cesium silver lead chloride (Cs₂AgPbCl₆) (I4/m), neutral Pb monovacancy (VPb), supercell of 40 atoms | HSE06 (remark: doubtful: the average over energy may be far from the value at the Fermi level itself, and can even change the other way) | average DOS within approximately ±0.4 eV of the Fermi level: 0.118 states/eV per atom
TaSn2Pt2Se10 (P-3m1), neutral F interstitial, 45-atom cell, from the pure elements | r2SCAN+D3(BJ) | energy of formation: -2.73 eV
cesium scandium copper telluride (CsSc₃Cu₂Te₆) (C2/m), neutral Sc-on-Te antisite (ScTe) (next to 3 Cu and 2 Sc), supercell of 36 atoms | HSE12s | largest on-site spin moment: 0.797 Bohr magnetons
MgV2O6 (C2/m), Br substituting for O (2-fold site), 1 in 36 | N12 | net spin magnetisation per cell: 1 Bohr magnetons | largest on-site spin moment: 0.764 Bohr magnetons
Pt2NiSi4 (R-3m), (10-11) surface, 9.7 Å film | r2SCAN | mean nearest-neighbour distance: 2.346 Å | slab thickness between the outermost nuclei: 8.081 Å | smallest interatomic separation: 2.259 Å
Cu2Ga4S6IBr (P1) | HSE06 | calculated bandgap: 2.18 eV
Zn3S2Se (Cmc21), (110) surface, 7.6 Å film | HSE12s | calculated bandgap: 3.70 eV
GaGe2Bi, (110) film, about 8 Å thick, with Sb for the outermost Bi | MS-B86bl | WF: 4.35 eV
SrSnGeO₅ (C2/c), Sn-site Pb (PbSn), 1 out of 4 | r2SCAN | substitution energy: 2.79 eV
sodium silver lead chloride (Na₂AgPbCl₆) (R3), neutral Cl monovacancy (VCl) (site 1 of 2), 30-atom supercell, referenced to the pure elements | PET-MAD-S 1.6 (machine-learned potential) | energy of formation: 0.80 eV
Y-Zr-Cu-Ga compound YZrCu₂Ga₂ (P6̄m2), (112̄0) surface plane, 4.2 Å thick film | vdW-DF2 | WF: 4.33 eV
hafnium tin antimonide (Hf₅SnSb₂) (C2/c), Sn-site In (InSn), 1 out of 4 | PBEsol | average DOS within approximately ±0.4 eV of the Fermi level: 0.694 states/eV per atom
CsGeBiBr₆ (P312), (112̄0) surface plane, 7.3 Å thick film | WC | calculated bandgap: 2.67 eV
Cs₂SrSnGeSe₄ (Cm) | PBEsol | effective mass of electrons: 0.39 mₑ
Mn-Al-Zn compound Mn₄AlZn₃ (Im3̄m) | LDA | net spin moment: 1.24 μ_B/atom
hafnium silicide (Hf₃Si), (111)-oriented slab, approximately 7 Å thick, with Ti on the outermost Hf sites | PBEsol+DMFT | calculated bandgap: 0.00 eV